DFT results

Co2NiAl3(101) surface (P4/mmm, #123), 10.7 Å thick layer by DFT-LDA -> work function 4.16 eV